TaC (tantalum carbide) (Cmcm, no. 63) / DFT (PBEsol) (remark: without LO-TO splitting) / maximum zone-center phonon frequency (no LO-TO splitting) 616 cm-1
Ag3CuS2 (R-3m) / PET-OMat-S (machine-learned potential) / formation energy per atom -0.1 eV/atom
La2Pd2O3N (Fmmm, no. 69) / r2SCAN meta-GGA / near-Fermi-level density of states (DOS, window half-width ≈ 0.2 eV) 0.203 states/eV per atom
ordered Rb0.5Li0.5Br (Immm, no. 71) / MACE-MPA-0 (machine-learned potential) (remark: without LO-TO splitting) / maximum zone-center phonon frequency (no LO-TO splitting) 332 cm-1
FeAuF6 (R-3), +1.6% biaxial strain in the (10-10) plane, other dimensions held / DFT (PBEsol) / net magnetization 0.4 Bohr magnetons per atom
BaCaFe (P21/m) / DFT (PBEsol) / net magnetization 0.7 Bohr magnetons per atom
half-Heusler HfIrSb (F-43m, no. 216) / DD-RSH-CAM / calculated electronic band gap 1.6 eV
Al2Co (P4/mmm) / r2SCAN+rVV10 / calculated electronic band gap 0.0 eV